Crystal	Symmetry	Case	Method	Result
SrRh2Zn9	No. 141	-	r2SCAN	shear modulus 37 GPa; elastic modulus 98 GPa
parkerite-type Rh3Bi2Se2	-	-	r2SCAN	mean atomic volume 21.2 A^3/atom
CaTi(BO3)2	No. 148	-	r2SCAN	shear modulus 66 GPa; elastic modulus 169 GPa
simmonsite (Na2LiAlF6)	-	-	r2SCAN+rVV10	elongation ratio of the Wulff shape 1; equilibrium crystal shape (ECS) flatness 1; fractional area of the dominant set of symmetry-equivalent faces on the Wulff polyhedron 22 %; Wulff-shape surface energy Σγ_hkl A_hkl/ΣA_hkl 0.72 J m-2; nanoparticle formation energy (size 5 nm) -3.414 eV atom⁻¹; Wulff shape sphericity Ψ 0.954
La2Ni9Sb	No. 65	(010) face	r2SCAN	surface formation energy 1.48 J m-2
LaBi3S6	No. 11	Vac_Bi^{×}	r2SCAN+rVV10	ΔM_tot per vacancy 0.00 Bohr magnetons
Nb3B4	No. 71	(001) face	the study of adsorption in HSE06+D4 (starting from r2SCAN's structures)	HSE06+D4 adsorption energy of hydrogen -1.12 eV
La2NiZn	No. 11	-	r2SCAN	ρ 6.57 g/cc; energy relative to competing phases 19 meV atom⁻¹; E_coh per atom 3.78 eV atom⁻¹; electronic density of states at the Fermi level N(EF) 0.69 per eV per atom